Ba2OsAs2 (I4/mmm) | MACE-MPA-0 (machine-learned potential) | formation energy -0.3 eV/atom
CoAsS (P21/c) | PET-OMat-S (machine-learned potential) | formation energy -0.4 eV/atom
Pb7HgSe7Te (P3m1) | GGA-PBEsol | formation energy -0.3 eV/atom
PbCd2SeTe2 (Cm) | OFR2 (remark: doubtful: it includes the strain energy of another functional's geometry) | formation energy -0.4 eV/atom